| Crystal | Space group | System | lab value | Method | Remark | Conduction band minimum below the vacuum level [eV] |
|---|---|---|---|---|---|---|
| 2H-tungsten telluride | - | freestanding sheet, 4 layers | - | DFT (PBE) | - | 3.7 |
| AlGaIn₂N₄(010) slab | Cm | 6.7 Å film | - | HSE06@PBE | - | 4.3 |
| Ge₂Se₂SnTe(112̄0) slab | P3m1 | 6.2 Å film | - | DFT (PBE) | - | 4.2 |
| OsSe₂ (osmium diselenide) | Pa3̄ | (001) face, 5.9 Å film | - | DFT (PBE) | - | 4.5 |
| beta-Ge3N4 | P63/m | (0001) surface, 7.8 Å film | - | DFT (PBE) | - | 5.3 |
| PbBrCl (lead chlorobromide) | - | freestanding sheet | - | r2SCAN meta-GGA | - | 4.2 |
| Sn2MgO3 | Cmme | sheet, 2 layers | - | DFT-LDA | - | 3.7 |
| Ge4Te3Se | - | sheet | - | DFT (PBE) | - | 3.4 |
| GaS (gallium monosulfide) | P6₃mc | freestanding sheet, 3 layers | - | r2SCAN+rVV10 | - | 3.9 |
| CdMgO₃Zn(112̄0) slab | P3m1 | 4.7 Å film | - | DFT (PBE) | - | 4.2 |
| GaCl₂ (gallium(II) chloride) | Pnna | (001) face, 9.5 Å film | - | HSE06@PBE | - | 2.8 |
| MoTe2 | - | sheet | - | DFT-LDA | - | 3.9 |
| Sb₂S₃ (antimony(III) sulfide) | - | freestanding sheet | - | r2SCAN meta-GGA | - | 4.7 |
| Bi2SSeTe | R3m | sheet, 2 layers | - | PBE+D3 | doubtful | 4.6 |
| AsGaInSb(112̄0) slab | R3m | 4.4 Å film | - | DFT (PBE) | - | 3.8 |
| GeTe (germanium monotelluride) | - | film, in (112̄0) orientation,, about 8 Å thick, with Pb for the outermost Ge | - | rev-vdW-DF2 | - | 3.9 |
| Sb₂SeTe₂ | Pm | freestanding sheet, 1 layer | - | DFT-LDA | doubtful | 4.4 |
| MgSe₃Zn₂(010) slab | Imm2 | 18.3 Å film | - | r2SCAN meta-GGA | - | 3.9 |
| hafnon (hafnium orthosilicate) | - | (110) face, 9.4 Å film | - | DFT (PBE) | - | 3.5 |
| Sn4C3Ge | P3m1 | (11-20) surface, 3.8 Å film | - | DFT (PBE) | - | 4.1 |
| chalcopyrite copper gallium selenide(110) slab | - | 8.0 Å film | CuGaSe2 (I-42d): electron affinity = 4 eV | DFT-LDA | - | 4.5 |
| AlInS₃(112̄0) slab | R3c | 6.3 Å film | - | PBE0@PBE | - | 4.2 |
| InAl2Sb3 | I-4m2 | (100) surface, 4.4 Å film | - | DFT (PBEsol) | - | 3.8 |
| SiS2 | P42/nmc | sheet, 4 layers | - | r2SCAN+D3(BJ) | - | 3.9 |